HISS gives La4Pt2CuAg5 (No. 42) (remark: doubtful: the cell and its end members may not have kept one structure) an E_mix (ref. La2PtCu3 and La2PtAg3, both Pmm2) of 15.61 meV/atom.